Simulation summary

gas-phase reaction LaCp2(NH2) → LaCp2 + NH2 by a collision-limit estimate on PBE0-D3(BJ) (remark: not checked against measurements) -> log10 of the upper limit to the high-pressure-limit rate constant (s⁻¹) at 200 °C -24.0, log10 of the upper limit to the high-pressure-limit rate constant (s⁻¹) at 300 °C -16.7, log10 of the upper limit to the high-pressure-limit rate constant (s⁻¹) at 400 °C -11.6
gas-phase reaction Ir(C5Me5)(C2H4)2 → Ir(C2H4)2 + C5Me5 by a collision-limit estimate on ωB97M-V//PBE0-D3(BJ) (remark: not checked against measurements) -> log10 of the upper limit to the high-pressure-limit rate constant (s⁻¹) at 200 °C -19.1, log10 of the upper limit to the high-pressure-limit rate constant (s⁻¹) at 300 °C -12.2, log10 of the upper limit to the high-pressure-limit rate constant (s⁻¹) at 400 °C -7.4
gas-phase reaction Ti(NCO)(OMe)3 → Ti(OMe)3 + NCO by a collision-limit estimate on r2SCAN-D4//PBE0-D3(BJ) (remark: not checked against measurements) -> log10 of the upper limit to the high-pressure-limit rate constant (s⁻¹) at 200 °C -29.0, log10 of the upper limit to the high-pressure-limit rate constant (s⁻¹) at 300 °C -20.5, log10 of the upper limit to the high-pressure-limit rate constant (s⁻¹) at 400 °C -14.5
gas-phase reaction HfCpMe3 → HfCpMe2 + Me by a collision-limit estimate on PBE0-D3(BJ) (remark: not checked against measurements) -> log10 of the upper limit to the high-pressure-limit rate constant (s⁻¹) at 200 °C -17.0, log10 of the upper limit to the high-pressure-limit rate constant (s⁻¹) at 300 °C -10.9, log10 of the upper limit to the high-pressure-limit rate constant (s⁻¹) at 400 °C -6.7
gas-phase reaction Mg(C5Me5)2 → Mg(C5Me5) + C5Me5 by a collision-limit estimate on ωB97M-V//PBE0-D3(BJ) (remark: not checked against measurements) -> log10 of the upper limit to the high-pressure-limit rate constant (s⁻¹) at 200 °C -15.2, log10 of the upper limit to the high-pressure-limit rate constant (s⁻¹) at 300 °C -8.9, log10 of the upper limit to the high-pressure-limit rate constant (s⁻¹) at 400 °C -4.5
the gas-phase reaction AlMeCl2(py) → AlMeCl2 + pyridine, py: pyridine by a collision-limit estimate on PBE0-D3(BJ) (remark: not checked against measurements) -> log10 of the upper limit to the high-pressure-limit rate constant (s⁻¹) at 200 °C 2.7, log10 of the upper limit to the high-pressure-limit rate constant (s⁻¹) at 300 °C 5.5, log10 of the upper limit to the high-pressure-limit rate constant (s⁻¹) at 400 °C 7.5
gas-phase reaction [AlH2Me]2 → 2 AlH2Me by a collision-limit estimate on ωB97M-V//PBE0-D3(BJ) (remark: not checked against measurements) -> log10 of the upper limit to the high-pressure-limit rate constant (s⁻¹) at 200 °C 3.4, log10 of the upper limit to the high-pressure-limit rate constant (s⁻¹) at 300 °C 6.1, log10 of the upper limit to the high-pressure-limit rate constant (s⁻¹) at 400 °C 7.9
the gas-phase reaction HfBr(OMe)3 → Hf(OMe)3 + Br by a collision-limit estimate on r2SCAN-D4//PBE0-D3(BJ) (remark: not checked against measurements) -> log10 of the upper limit to the high-pressure-limit rate constant (s⁻¹) at 200 °C -31.9, log10 of the upper limit to the high-pressure-limit rate constant (s⁻¹) at 300 °C -23.2, log10 of the upper limit to the high-pressure-limit rate constant (s⁻¹) at 400 °C -17.1